compound  symmetry  case  functional  result
Ti3Ni3Li4Sb2O16  C2  -  r2SCAN+U  computed energy gap 2.42 eV
InFe3Si2  P6/mmm  -  DFT-r2SCAN  shear modulus G 84 GPa; Young's modulus 210 GPa
Fe2Ge  P-62m  -  r2SCAN+DMFT at 600 K with a fixed double counting, paramagnetic, from the conductivity under 0.5 eV  plasma energy ħω_p from σ1(ω) below 0.5 eV in dynamical mean-field theory 3.81 eV
RhNi3Tb4  Pmm2  -  DFT-r2SCAN  density ρ 9.41 g/cm3; E_compound − E_competing phases 8 meV atom⁻¹; D(EF) 0.68 per eV per atom
Ca2Au6Si3  P-62m  (10-10) surface  DFT-r2SCAN  surface energy γ 0.87 J/m2
ZnInAlO4  Cmcm  -  an independent-particle absorption spectrum (r2SCAN, shifted to HSE06's gap)  computed energy of the absorption threshold above the fundamental gap 0.48 eV; birefringence (λ = 589 nm) 0.028; index of refraction at 589 nm 1.87
SnIn2Te  I-42d  -  DFT-r2SCAN  hole effective mass in the heaviest direction 0.48 m0; splitting between the top two valence bands at the VBM 0.03 eV; minimum splitting between the top two valence bands near the VBM 0.00 eV; absolute VBM offset between spin channels 0.00 eV; largest effective mass of either carrier type along any direction 0.481 m0
Pd5Al3  Pbam  (100) surface  DFT-r2SCAN  surface energy γ 1.68 J/m2